Calculated properties

Fm-3m NdSb(100) on Fm-3m MgO(100)
functional: r2SCAN+rVV10
closest atomic contact across the interface: 2.48 angstrom
interface dipole: 0.906 eV

orthorhombic ScGe (010) grown on trigonal CuScS<sub>2</sub> (11-20)
functional: r2SCAN+rVV10
closest atomic contact across the interface: 2.56 angstrom
interface dipole: -1.16 eV